{"formula": "bare (100)-oriented TiN relative to amorphous Si3N4 with surface group densities of 4.3 nm⁻² for NH2 and 4.3 nm⁻² for NH", "case": "initial uptake of RuO4 after the inhibitor isopropanol (100 Pa; a full layer wherever it stays), p_precursor = 10 Pa", "xc": "transition-state theory on optB88-vdW//r²SCAN+rVV10 (no better than guessing on published processes)", "remark": "r2SCAN+rVV10 missed its lab check on sticking probabilities; first steps on ideal surfaces, not a film's selectivity; one patch of a glass that a learned potential made; the slab has a lower form; this approach missed its lab check on selectivity; uptake on Si3N4 is rough; uptake on TiN(100) is rough", "decades of uptake selectivity, TiN(100) over Si3N4, at 150 °C": 7.9, "decades of uptake selectivity, TiN(100) over Si3N4, at 250 °C": 7.3}